Ca2IrAgN (space group P4/mmm) / r2SCAN meta-GGA / imaginary part of the interband dielectric function at 0.5 eV 21 / imaginary part of the interband dielectric function at 0.75 eV 12 / imaginary part of the interband dielectric function at 1 eV 13 / imaginary part of the interband dielectric function at 1.25 eV 19 / imaginary part of the interband dielectric function at 1.5 eV 15 / imaginary part of the interband dielectric function at 2 eV 11